Simulation summary

Pd6Se(210) [Pnma] by r²SCAN => work function 4.8 eV
Sr8Cr7MoO32(-111) [P1], no spin by r²SCAN => surface energy 0.4 J/m2
Ag2HgGeTeS3(010) [Cm] by the study of adsorption in HSE06 (starting from r2SCAN+rVV10's structures) => adsorption energy of H by HSE06 0.66 eV
Ag7AsS6 [P213] by r²SCAN => net magnetic moment 0.0 μB/atom
Cu2CdGeTe4 [I-42m] by r2SCAN+rVV10 => formation energy -0.2 eV/atom
Ba8Mn8O23 [Amm2] by r2SCAN+U => shear modulus 46 GPa, Young's modulus 119 GPa
Pd4SiSb [Pnma] by r²SCAN => formation energy -0.6 eV/atom
Zr3NiO [Cmcm] by r²SCAN => shear modulus 76 GPa, Young's modulus 196 GPa
Y3BiO6 [R-3], interstitial Cu by the study of a defect (r2SCAN, against HSE06's band edges) => defect's formation energy in mid-gap, under the growth that favours it 2.49 eV, interstitial's formation energy in mid-gap, from its element 2.49 eV
GaAl35As18P18 [Pm] by r2SCANh => volume 22 Å³/atom
iseite (Mn2Mo3O8) by r2SCAN, with HSE06's ε∞ => highest vibration at Γ, with the longitudinal shift 813 cm⁻¹
K2DyCl5 [Pnma] by r2SCAN+rVV10 => formation energy -2.6 eV/atom
La5Ni2Al3(110) [Cmcm], no spin by r²SCAN => work function 2.5 eV
Sc3Rh4Zn [R-3m] by r²SCAN => shear modulus 65 GPa, Young's modulus 172 GPa
Na2SnSi3O9 [P63/m] by the study of doping limits (r2SCAN, against HSE06's band edges) => n-type doping limit below the conduction-band bottom 1.36 eV
KLaS4(110) [P4/nbm] by r2SCAN+rVV10 => surface energy 0.5 J/m2
ErNiAs [P63/mmc] by r²SCAN => formation energy -1.2 eV/atom
KCuTe [P63/mmc], gap: HSE06, wavelength: 589, thickness: 500 by r2SCAN with spin-orbit coupling, by independent particles and with the shift to HSE06's gap, at long wavelengths => long-wave refractive index by independent particles with spin-orbit coupling 2.48, long-wave birefringence by independent particles with spin-orbit coupling 0.551
HfCuSi2(113) [P4/nmm] by r²SCAN => work function 4.1 eV
MgIn2GeN4 [I-42m] by evGW0 from r2SCAN => least direct gap by evGW0 2.19 eV
YMn2B6(121) [Immm] by r²SCAN (remark: on (121), next to B, Mn and Y) => energy of H2's fragments side by side in r2SCAN -0.65 eV
ordered TaW2.5Mo2.5 [C2/m] by r²SCAN => bulk modulus 281 GPa
Li3Pd3Tl2 [R3m] by r²SCAN => net magnetic moment 0.0 μB/atom
MgSiO3 [Pbcn] by a fit to the RPA's screening (on r2SCAN's bands) => inverse range of the screening 1.43 Å⁻¹
Ni7SnTa16O48 [C2/m] by r2SCAN+U => net magnetic moment 0.2 μB/atom
Fe2Zn5 [P4/mbm] by revTPSS => calculated band gap 0.0 eV
Li2BaMg2Ge2 [R-3m] by r2SCAN+rVV10 => formation energy -0.5 eV/atom
ZrTiS6 [Pm] by the study of doping limits (r2SCAN+rVV10, against HSE06's band edges) => n-type doping limit below the conduction-band bottom -0.72 eV, p-type doping limit above the valence-band top -0.36 eV
InAl31Ge16S16 [P2] by r2SCANh => calculated band gap 1.9 eV
Cu2Al2TeSe3 [C2] by HSE06 with spin-orbit coupling where it matters, at 300 K => density-of-states mass of the holes in HSE06 0.67 mₑ
La11InGa20O48 [F222] by HSE06 => calculated least direct gap 4.62 eV, calculated band gap with spin-orbit coupling 4.61 eV, density 6.30 g/cm³, energy above competing phases 10 meV/atom
MgNiIn4(102) [I4/mcm], no spin by r²SCAN => surface energy 0.6 J/m2